First-principles data

| Crystal | Space group | Functional | Calculated electronic band gap [eV] |
|---|---|---|---|
| PoSe4Te | P2/m | r2SCAN+rVV10 | 0.37 |
| intermetallic ScZr2Al6 | P6/mmm | SCAN+rVV10 | 0.00 |